First-principles data

Task: estimate the RPBE ΔSCF on r2SCAN+rVV10 geometries result for a surface Mo atom (bonded to O and 10 Mo, and to N of the adsorbate; 0.9 Å below the adsorbate-free surface's top heavy atom; one of 2 alike) beside the adsorbed product of the step Ti(NMe2)4 → Ti(NMe2)3* + NMe2* on Mo(110) with half a monolayer of O adsorbed at three-fold hollows in a (2×1) pattern (adsorbed at an areal density of 0.89/nm²) (remark: its lab check passed, but had no case like this; the product may have lower forms).
Answer: Mo 3d5/2 binding energy (referenced to the Fermi level, calibrated to one measured line) 227.98 eV and EB(Mo 3d5/2) − EB(substrate Mo 3d5/2) 0.09 eV